* Si(111)(2×2) + 15.6 Cl/nm², adsorbed on the bare adatom–rest-atom surface, cell area 1.53 nm²: r2SCAN+rVV10 (remark: a rebuilt layer, which a real surface needn't reach; from a provisional projection) mean Cl-Si ICOHP for added Cl bonded to 1 Si -7.09 eV, ⟨ICOBI⟩(Cl–Si), added Cl, CN_Si = 1 0.88